First-principles data

Compound	Symmetry	System	Theory	Remark	Result	experiment
GeSb2S2Te2	R3m	sheet, 1 layer	LDA	doubtful	CBM depth below vacuum 5.0 eV	-
CuSe	P6_3/mmc	(10-10) facet, 6.7-Å-thick slab	PBEsol	-	calculated energy gap 0.0 eV	-
fcc Cu	-	(311) facet, 14.0-Å-thick slab	LDA	doubtful: it includes the strain energy of another functional's geometry	surface energy σ 2.1 J/m2	Cu (Fm-3m): mean surface energy 1.78 J/m²
Fe3Ni2	C2/m	(110) facet, 7.5-Å-thick slab	PBEsol	-	total magnetic moment per atom 1.9 μB per atom	-